Calculated properties

We ran r2SCANh on Si$_4$CGe$_3$ [C2, monoclinic] and found that its theoretical largest eigenvalue gap in the neighborhood of the Fermi level is 1.140 eV and its theoretical HOMO-LUMO gap is 1.140 eV.
We ran r²SCAN on a neutral vacancy on the Ti sublattice in Ti$_2$Ta$_3$Ge$_3$ [P6$_3$/mcm, hexagonal] (32-atom cell) and found that its average DOS within approximately ±0.4 eV of the Fermi level is 0.719 states/eV per atom.
We ran BEEF-vdW on a neutral vacancy on the Ni sublattice in TiCo$_2$Ni [P4/mmm, tetragonal] (32-atom cell) and found that its average DOS within approximately ±0.4 eV of the Fermi level is 0.882 states/eV per atom, its spin polarization ratio near the Fermi energy is -63.34 %, its cell spin magnetic moment is 13.55 μ_B and its largest on-site spin moment is 1.063 μ_B.
We ran r²SCAN on Mg$_2$NF [I4$_1$/amd, tetragonal] and found that its formation enthalpy is -2.07 eV atom⁻¹.
When a neutral interstitial O atom in Pd$_5$Te [Cmmm, orthorhombic] (36-atom cell, Pd-rich) is calculated with r²SCAN, the energy of formation is 0.71 eV.
We ran r²SCAN on the (0001) surface of SnNi2Se3 [P-3m1] (15.2 Å film) and found that its ⟨d$_{NN}$⟩ is 2.423 Å, its slab thickness between the outermost nuclei is 13.40 Å and its closest atom–atom distance is 2.360 Å.
We ran optB88-vdW on a neutral Se vacancy (site 6 of 6) in Cd5Zn3Se6Te2 [R3m] (48-atom cell) and found that its theoretical HOMO-LUMO gap is 0.000 eV.
When a neutral Hf self-interstitial in CuInHf$_2$O$_6$ [R3, rhombohedral] (70-atom cell) is calculated with r2SCAN+D3(BJ), the largest displacement of a host atom is 2.011 Å.
When substitutional O on the Se site (3-fold site) in laitakarite (Bi$_4$Se$_3$) [R$\bar{3}$m, rhombohedral] (1 in 12) is calculated with HSE06+D3(BJ), the theoretical HOMO-LUMO gap is 0.000 eV.
We ran r2SCAN+SOC on the (100) surface of Pt2Al [Pnma] (8.1 Å film) (remark: doubtful: it includes the strain energy of another functional's geometry) and found that its surface energy σ is 1.97 J/m2.
When the (110) surface of ScMnRh$_2$ [Fm$\bar{3}$m, cubic] (4.4 Å film) is calculated with GGA-PBEsol, the average DOS within approximately ±0.2 eV of the Fermi level is 0.891 states/eV per atom and the largest on-site spin moment is 3.550 μ_B.
When substitutional Cl on the S site (site 2 of 2) in orthorhombic AgGaS$_2$ (1 in 16) is calculated with r²SCAN, the cell spin magnetic moment is 1 μ_B and the largest on-site spin moment is 0.253 μ_B.
When a neutral W antisite on the Ni site in WCo$_2$Ni [P4/mmm, tetragonal] (32-atom cell) is calculated with vdW-DF3-opt2, the average DOS within approximately ±0.4 eV of the Fermi level is 0.806 states/eV per atom.
When a neutral H interstitial in RhSbO4 [I41md] (24-atom cell) is calculated with HSE, the theoretical largest eigenvalue gap in the neighborhood of the Fermi level is 1.450 eV and the theoretical HOMO-LUMO gap is 0.000 eV.
We ran HSE12s on the (100) surface of CoNiInSb [P2$_1$, monoclinic] (9.7 Å film) and found that its theoretical band gap E$_g$ is 0.00 eV.
We ran r²SCAN on the (11$\bar{2}$0) surface of KBr$_3$ [R$\bar{3}$m, rhombohedral] (10.6 Å film) and found that its surface energy σ is 0.09 J/m2.